Computed values

RPBE//rev-vdW-DF2 run on CH₃OH(ads) → CH₃(ads) + OH(ads) on F-covered Mo(110), initial F coverage 7.1 atoms nm⁻², periodic surface cell of 1.12 square nanometres (remark: the layer rearranges into a higher form than its reference, and a lower one may exist; the barrier may be too high, as the path starts above the reactants' lowest state) finished: reverse activation energy relative to the separately adsorbed products = 2.11 eV